Computed values

Compound & Case & Theory & Remark & Result \\
\hline
clean Cu(111) & inhibitor layer of FC6H4NH2 (bound by FC6H4NH2 → C6H5NF* + ½ H2), 1.48 nm² cell & rev-vdW-DF2//r²SCAN+rVV10 & r2SCAN+rVV10 missed its lab check on layers' densities and losses & reaction energy per added molecule from 0 to 0.7 per nm² -0.09 eV; reaction energy per added molecule from 0.7 to 1.3 per nm² -0.14 eV; reaction energy per added molecule from 1.3 to 2 per nm² -0.09 eV; reaction energy per added molecule from 2 to 2.7 per nm² -0.24 eV; reaction energy per added molecule from 2.7 to 3.4 per nm² -0.27 eV; reaction energy per added molecule from 3.4 to 4 per nm² -0.20 eV \\
clean W(110) & ordered monolayer of the phosphonic acid C2H7O3P (R-PO(OH)2 → RPO3H* + ½ H2, R = ethyl) & rev-vdW-DF2 & not checked against measurements; a small difference, which magnifies errors & ΔE_rxn per additional molecule for a coverage change from 3.54 to 4.04 nm⁻² (exothermic if negative) -2.9 eV; ΔE_rxn per additional molecule for a coverage change from 4.04 to 4.72 nm⁻² (exothermic if negative) -3.6 eV \\
methyl-functionalized amorphous SiO2 (model of SiOCH) with 2.8 Si-CH3/nm² and 1.4 OH/nm² & inhibitor layer of trimethoxy(propyl)silane (bound by Si(nPr)(OMe)3 + H* → SiC5H13O2* + CH4O), 1.45 nm² cell & rev-vdW-DF2//r²SCAN+rVV10 & r2SCAN+rVV10 missed its lab check on layers' densities and losses; another form might fill its gaps; one patch of a glass that a learned potential made; the slab may have a lower form; this layer may not form & reaction energy per added molecule from 0 to 0.7 per nm² -0.69 eV; reaction energy per added molecule from 0.7 to 1.4 per nm² 0.68 eV \\
clean Ru(0001) & ordered monolayer of the phosphonic acid C12H24F3O3P (R-PO(OH)2 → RPO3H* + ½ H2, R = 12,12,12-trifluorododecyl) & BEEF-vdW on rev-vdW-DF2 geometries & not checked against measurements; a small difference, which magnifies errors & ΔE_rxn per additional molecule for a coverage change from 3.17 to 3.97 nm⁻² (exothermic if negative) -2.3 eV; ΔE_rxn per additional molecule for a coverage change from 3.97 to 4.54 nm⁻² (exothermic if negative) -1.4 eV \\
clean Mo(110) & ordered monolayer of the carboxylic acid C5H10O2 (R-COOH → RCOO* + ½ H2, R = butyl) & optB88-vdW on rev-vdW-DF2 geometries & not checked against measurements; a small difference, which magnifies errors; at one density or more, a carboxylate has bent over, and binds through its carbon too & ΔE_rxn per additional molecule for a coverage change from 3.58 to 4.09 nm⁻² (exothermic if negative) -2.4 eV; ΔE_rxn per additional molecule for a coverage change from 4.09 to 4.77 nm⁻² (exothermic if negative) -2.6 eV \\
clean (0001) facet of α-phase Al2O3 & ordered monolayer of the amine C6H7N (R-NH2 → RNH2*, R = phenyl) & r²SCAN+rVV10 on rev-vdW-DF2 geometries & not checked against measurements; a small difference, which magnifies errors & ΔE_rxn per additional molecule for a coverage change from 2.56 to 3.41 nm⁻² (exothermic if negative) -1.8 eV; ΔE_rxn per additional molecule for a coverage change from 3.41 to 5.11 nm⁻² (exothermic if negative) -0.7 eV \\
bare monoclinic HfO2(-111) substrate & ordered monolayer of the phosphonic acid C8H19O3P (R-PO(OH)2 → RPO3H* + H*, R = octyl, H* on a surface anion) & r²SCAN+rVV10 on rev-vdW-DF2 geometries & not checked against measurements; a small difference, which magnifies errors; at one density or more, a proton has passed between the heads, so the equation gives their average form; at one density or more, protons moved, so the layer isn't quite the equation's product & ΔE_rxn per additional molecule for a coverage change from 2.29 to 4.58 nm⁻² (exothermic if negative) -2.5 eV \\
TiN(100) (clean surface) & inhibitor layer of pivalic acid (bound by tBuCOOH → C5H9O2* + ½ H2), 1.78 nm² cell & optB88-vdW//r²SCAN+rVV10 & r2SCAN+rVV10 missed its lab check on layers' densities and losses; its electronic state is in doubt & reaction energy per added molecule from 0 to 0.6 per nm² -2.52 eV; reaction energy per added molecule from 0.6 to 1.1 per nm² -2.61 eV; reaction energy per added molecule from 1.1 to 1.7 per nm² -2.72 eV; reaction energy per added molecule from 1.7 to 2.2 per nm² -2.77 eV; reaction energy per added molecule from 2.2 to 2.8 per nm² -2.87 eV; reaction energy per added molecule from 2.8 to 3.4 per nm² -2.26 eV \\
clean anatase TiO2(101) surface & ordered monolayer of the phosphonic acid C8H19O3P (R-PO(OH)2 → RPO3H* + H*, R = octyl, H* on a surface anion) & BEEF-vdW on rev-vdW-DF2 geometries & not checked against measurements; a small difference, which magnifies errors & ΔE_rxn per additional molecule for a coverage change from 2.58 to 3.45 nm⁻² (exothermic if negative) -2.1 eV \\